Crystal, Case, Method, Remark, Shortest bond length Al-Al [Å], Longest bond length Al-Al [Å], Bond length Al-Zn (to the adsorbate) [Å]
bare Al(111), "surface Al atom (bonded to 11 Al, and to Zn of the adsorbate; 2.3 Å below the adsorbate-free surface's top heavy atom; one of 2 alike) beside the adsorbed product of the step ZnEt* → Zn* + Et* (earlier: ZnEt2 dissociates at its bond to Et), coverage 0.91 per nm²", r²SCAN+rVV10, the product may have lower forms, 2.79, 2.87, 2.67